Within r²SCAN ΔSCF on r²SCAN+rVV10 geometries, a Cl atom (bonded to Al, and to Hf of the surface) of intact adsorbed AlCl3 on surface-hydroxylated m-HfO2(001) (7.6 OH_br/nm²) (coverage 0.95 per nm²) (remark: not checked against measurements; at best metastable, as a reacted form is lower) is found to have a Cl 2p3/2 binding energy minus that of Cl bonded to Al in gaseous AlCl3 of -2.00 eV, a Cl 2p3/2 BE shift, initial-state part (reference: Cl bonded to Al in gas-phase AlCl3) of -0.62 eV and a Cl 2p3/2 core-level shift minus its initial-state part, relative to Cl bonded to Al in gas-phase AlCl3 of -1.38 eV.